Computed values

According to PBE, Ga2SbBi (R3m) has a lattice parameter along the a axis of 4.469 Å, a cell length c of 21.93 Å, a density of 6.175 g/cm³, a mean nearest-neighbor separation of 2.716 Å and a separation of the closest pair of atoms of 2.694 Å.
According to PBEsol, Mg₂AsBr (R3m) has a lattice parameter along the a axis of 4.378 Å and a cell length c of 20.50 Å.
According to PBE+D3(BJ), a phosphorus substitutional on tellurium (site 4 of 4) in WMoTe₄ (P2₁/m) (12.5% P) has a lattice parameter along the a axis of 6.282 Å, a unit-cell parameter b of 3.428 Å, a mean distance between the dopant and its 3 nearest neighbours of 2.481 Å and a volumetric strain based on volume per atom of -3.174 %.
At the PBE+D3(BJ) level, W substituting for Mo (next to 4 S and 2 Se) in Mo2S3Se (P-1) (1 in 8) shows a lattice parameter along the a axis of 3.182 Å, a unit-cell parameter b of 5.503 Å, a cell length c of 12.65 Å, a mean distance between the dopant and its 6 nearest neighbours of 2.442 Å and a volumetric strain based on volume per atom of 0.119 %.
At the r2SCAN level, BeMg₂S₂Se (P3m1) shows a lattice parameter along the a axis of 3.869 Å and a cell length c of 9.675 Å.
According to PBEsol, Cu substituting for Co in PtCoO2 (R-3m) (25% Cu) has a lattice parameter along the a axis of 2.824 Å, a cell length c of 17.84 Å, a mean distance between the dopant and its 6 nearest neighbours of 1.970 Å and a volumetric strain based on volume per atom of 1.852 %.
At the LDA level, CoPdTe₄ (P2/m) (under -1.6% of biaxial strain in the (001) plane ({10-10} on the underlying hexagonal axes)) shows a lattice parameter along the a axis of 5.056 Å, a unit-cell parameter b of 3.775 Å and a cell length c of 6.864 Å.
According to PBE, SrHg₂Si₂ (Imm2) (under -1.2% of biaxial strain in the (001) plane (on the ordered crystal's own axes)) has a lattice parameter along the a axis of 4.013 Å, a unit-cell parameter b of 5.168 Å and a cell length c of 11.35 Å.
According to PBEsol, a sulfur substitutional on nitrogen (next to 3 Sn) in Sn₃Ge₃N₈ (R3) (1 in 16) has a lattice parameter along the a axis of 10.22 Å, a cell length c of 6.331 Å, a mean distance between the dopant and its 3 nearest neighbours of 2.385 Å and a volumetric strain based on volume per atom of 4.669 %.
According to PBEsol, FeCoNi (I4mm) has a lattice parameter along the a axis of 2.451 Å, a cell length c of 10.63 Å, a density of 9.019 g/cm³, a mean nearest-neighbor separation of 2.449 Å and a separation of the closest pair of atoms of 2.448 Å.
At the PBEsol level, a tungsten substitutional on zirconium in HfZrVN₃ (P3m1) (1 in 4) shows a lattice parameter along the a axis of 3.113 Å, a cell length c of 7.466 Å and a mean distance between the dopant and its 6 nearest neighbours of 2.226 Å.
According to PBE, Ge₃Si (P-4m2) has a lattice parameter along the a axis of 4.020 Å and a cell length c of 5.687 Å.
According to PBE, corundum-type diindium trioxide (R-3c) has a lattice parameter along the a axis of 5.565 Å, a cell length c of 14.72 Å, a density of 7.007 g/cm³, a mean nearest-neighbor separation of 2.151 Å and an avg. distance from In to its 6 NNs of 2.218 Å. In experiments on it, a = 5.49, c = 14.52 Å (corundum type) and the density is 7.31 g/cm³ (rhombohedral, calculated from the unit cell).
At the r2SCAN level, SnSi3Ge4 (I-42m) shows a lattice parameter along the a axis of 5.686 Å, a cell length c of 11.35 Å, a density of 4.468 g/cm³, a mean nearest-neighbor separation of 2.429 Å and an avg. distance from Si to its 4 NNs of 2.416 Å.
According to PBEsol, MgZnO₂ (P3m1) has a lattice parameter along the a axis of 3.263 Å and a cell length c of 15.44 Å.
At the PBEsol level, CuMgS₂ (C2/m) shows a lattice parameter along the a axis of 6.889 Å, a unit-cell parameter b of 3.401 Å, a cell length c of 5.974 Å, a density of 3.735 g/cm³, a mean nearest-neighbor separation of 2.362 Å and a β (conventional cell) of 105.1 degrees.